DFT results

formula, case, method, remark, result
amorphous SiO2 with 4.1 Si-CH3 per nm², "C atom (in a molecule with no bond to the surface; bonded to 2 H, N and C; one of 4 alike) of intact adsorbed SiH2(NEt2)2, coverage 0.69 per nm²", r2SCAN+rVV10, "one small patch, and a learned potential made the glass", length of the C–H bond 1.10 Å; length of the C–N bond 1.46 Å; C–C bond length 1.52 Å; perpendicular height above the outermost heavy atom of the adsorbate-free substrate -0.6 Å
amorphous Ga₂O₃, "O vacancy (charge +1; the missing O was bonded to 3 Ga; nearest metals Ga at 1.8 Å, Ga at 2.1 Å, Ga at 3.0 Å, Ga at 3.2 Å and Ga at 3.3 Å)", r²SCAN, not checked against measurements; a learned potential made the glass; this form is never the stable one in HSE06, "RMS field spread σB of the whole In, Ga and H EPR hyperfine pattern about its center of gravity 135.3 mT; root-mean-square width of the entire electron spin resonance spectrum arising from indium, gallium and hydrogen hyperfine interactions (neglecting the nucleus that broadens it most) 2.6 mT; fractional spin participation ratio in a supercell of approximately 180 atoms 0.020"
the gas-phase reaction Ti(NiPr2)4 → TiH(NiPr2)3 + iPrN=CMe2, -, ωB97M(2)//PBE0-D3(BJ), not checked against measurements, Δ‡H at 298 K (one step) 193.6 kJ mol⁻¹
[Hf(C₃H₂O₄)(OH)₃(H₂O)]⁻(aq), "octahedral, singlet, ligand bound by 2 carboxyl O; ligand, in any protonation state: malonate", B3LYP-D4/C-PCM with 12 explicit outer waters, -, ⟨r(Hf–O_carboxyl)⟩ 2.155 Å; mean Hf–OH bond distance 2.038 Å; average hafnium–water bond length 2.300 Å; number of H-bonds donated by the solute to the outer waters 4; no. of H-bonds accepted from outer H₂O 7